- 3C-silicon carbide, molybdenum substituting for silicon (Mo_Si), total magnetic moment 1 μB for q = +1 and 2 μB for q = 0: HSE06 transition level ε(+1/0) measured from the VBM 1.27 eV, transition level ε(+1/0) measured down from the CBM 0.96 eV
- adsorbed chlorine atom on freestanding single-layer WS2 (2H phase) under a biaxial tensile strain of 2%: HSE06 (remark: such values missed their lab check) transition level ε(+1/0) measured from the VBM 0.19 eV, transition level ε(+1/0) measured down from the CBM 1.69 eV, Fermi-level position of the +1/0 charge-state transition, with the vacuum level as zero -5.84 eV, transition level ε(0/−1) measured from the VBM 1.25 eV, transition level ε(0/−1) measured down from the CBM 0.63 eV, Fermi-level position of the 0/-1 charge-state transition, with the vacuum level as zero -4.78 eV
- Ge4SeS3 (P-1, no. 2), carbon substituting for germanium (C_Ge), at the 2i position of the ordered alloy, a site surrounded by 2 S and 1 Se atoms at 2.47 Å on average: r2SCAN+rVV10 with HSE06 band edges (remark: a charge may not be stable) transition level ε(+2/+1) measured from the VBM 0.26 eV, transition level ε(+2/+1) measured down from the CBM 1.36 eV, transition level ε(+1/0) measured from the VBM 0.73 eV, transition level ε(+1/0) measured down from the CBM 0.88 eV, transition level ε(0/−1) measured from the VBM 0.94 eV, transition level ε(0/−1) measured down from the CBM 0.68 eV
- HfZrO4 (HZO) (P21, no. 4), platinum substituting for hafnium (Pt_Hf), ordered alloy: DD-RSH-CAM (remark: spin-orbit coupling matters here, and is left out; less sure for a partly filled d or f shell) transition level ε(−2/−4) measured from the VBM 4.75 eV, transition level ε(−2/−4) measured down from the CBM 1.97 eV
- Si (silicon), arsenic-platinum pair (As_Si–Pt_Si), lowest-energy configuration for each charge state: DD-r2SCAN transition level ε(+1/0) measured from the VBM 0.57 eV, shift per unit pressure of the (+1/0) defect level measured from the valence band edge, ET − EV 2 meV/GPa, pressure coefficient of EC − ε(+1/0) -19 meV/GPa
- 2% biaxially compressed free-standing ML 2H-MoS2 containing one F_S defect: r2SCAN+rVV10 + spin-orbit coupling (remark: such values missed their lab check) transition level ε(+1/0) measured from the VBM 0.96 eV, transition level ε(+1/0) measured down from the CBM 0.96 eV, Fermi-level position of the +1/0 charge-state transition, with the vacuum level as zero -5.07 eV, transition level ε(0/−1) measured from the VBM 1.96 eV, transition level ε(0/−1) measured down from the CBM -0.04 eV, Fermi-level position of the 0/-1 charge-state transition, with the vacuum level as zero -4.07 eV
- Mg3CdTe4 (P-43m, no. 215), interstitial chlorine atom (Cl_i), ordered alloy: HSE06 (remark: a lower state may be missing; spin-orbit coupling matters here, and is left out; the host's gap may be too narrow; the guest may have taken a host atom's site; this method missed its lab check) transition level ε(+1/−1) measured from the VBM 0.93 eV, transition level ε(+1/−1) measured down from the CBM 1.83 eV
- monoclinic gallium(III) oxide, calcium-chlorine pair (Ca_Ga–Cl_O), lowest-energy configuration for each charge state: HSE06 (remark: not checked against measurements) transition level ε(+1/0) measured from the VBM 0.49 eV, shift per unit pressure of the (+1/0) defect level measured from the valence band edge, ET − EV -9 meV/GPa, pressure coefficient of EC − ε(+1/0) 56 meV/GPa